DFT results

RPBE//rev-vdW-DF2 gives the step in which adsorbed CH3C(C)C(C)CH2 and adsorbed O react to give adsorbed CH2C(C)C(C)CH2 and adsorbed OH on Ru(10-15) an activation barrier from the separately adsorbed reactants of 1.81 eV.
r²SCAN+rVV10//rev-vdW-DF2 predicts that the step in which adsorbed CH3CH2OH and adsorbed F react to give adsorbed CH3CH2O and adsorbed HF on Ir(111) (remark: the same calculation in rev-vdW-DF2 missed its lab check; a lower minimum lies just before the saddle; the top lies below the separated reactants or products) has an activation barrier from the separately adsorbed reactants of 0.24 eV.
rev-vdW-DF2 predicts that the step in which adsorbed CH3CCHC(CH2)O and adsorbed O react to give adsorbed CH3CCHC(CH)O and adsorbed OH on Mo(321) (remark: this method missed its lab check) has an activation barrier from the separately adsorbed reactants of 1.32 eV.
optB88-vdW//rev-vdW-DF2 gives the reaction Rh(acac)3* + H* → Rh(acac)2* + Hacac* on Rh(111) precovered with 7.6 H per nm² (1.57 nm² cell, Hacac: acetylacetone (enol), acac: acetylacetonate) (remark: the same calculation in rev-vdW-DF2 missed its lab check on clean surfaces' barriers; the barrier may be too high, as the path starts above the reactants' lowest state; DFT didn't follow the whole path) an activation barrier from the separately adsorbed reactants of 1.85 eV.